Calculated properties

DFT-PBE predicts that the hafnium manganese nickel phosphide HfMn$_2$Ni$_{20}$P$_6$ [Fm$\bar{3}$m] has a cell volume per atom of 11.7 Å^3/atom. DFT (LDA) predicts that HfNi$_{12}$Ga$_3$ intermetallic [P4/mmm] (+1% isotropic strain within the (001) plane) has a cell volume per atom of 11.1 Å^3/atom. DFT-PBE gives CSi$_3$ [Fmm2] a cell volume per atom of 15.5 Å^3/atom. AM05 gives CdHgSTe [P3m1] (uniaxial strain ε = +1.2% along [0001]) a cell volume per atom of 29.6 Å^3/atom.